| formula | symmetry | case | method | remark | result | measured |
|---|---|---|---|---|---|---|
| SnGeSb4Te8 | - | sheet, -1% uniaxial strain along a shortest lattice vector | PBE | - | resulting in-plane strain in the transverse direction 0.216 % | - |
| Al2TeSe | R3m | - | PBE+D3(BJ) | - | electron effective mass 0.36 m_0 | - |
| Zr2TaNb2N5 | R3m | - | PBEsol | - | enthalpy of formation -1.50 eV per atom | - |
| HfN | P63/mmc | started as P63/mmc | PBEsol | - | unit cell dimension a 3.120 Å; c-axis length 5.379 Å; mass density 14.10 g cm⁻³; nearest-neighbor distance averaged over all atoms 2.248 Å; minimum pair distance r_min around Hf sites 2.248 Å | HfN (Fm-3m): density = 14 g/cm³ |
| Hf2TaTiN4 | Cmmm | - | LDA | doubtful: it includes the strain energy of another functional's geometry | enthalpy of formation -2.21 eV per atom | - |
| anatase-type SnO2 | - | -4.5% biaxial strain in the (100) plane, other dimensions held | PBEsol | - | static dielectric constant ε0 9.2 | unstrained SnO2 (cassiterite, P42/mnm): static permittivity = 14 (natural mineral, dielectric-liquid separation method) |
| AlB3N4 | P-6m2 | at 2 GPa | r²SCAN+D3(BJ) | - | electron effective mass 0.64 m_0 | - |
| layered LiNiO2 | R-3m | - | r2SCAN | - | magnetic moment per atom 0.25 Bohr magnetons per atom | - |